Calculated properties

Calculations on HfZr2O6 in P21/c with r2SCAN yield a calculated energy band gap of 4.21 eV. Calculations on Dion–Jacobson layered perovskite Nb3Ba2CsO10 with r2SCAN yield a weighted surface energy of the Wulff shape of 0.47 J/m2, a Wulff area ratio A_{hkl}/A_total for the dominant form of 60 %, a flatness of the equilibrium crystal shape of 3.01, an elongation of the Wulff polyhedron of 1, a sphericity (Wulff construction) of 0.74 and a formation energy of a 5 nm nanoparticle of -2.978 eV atom⁻¹.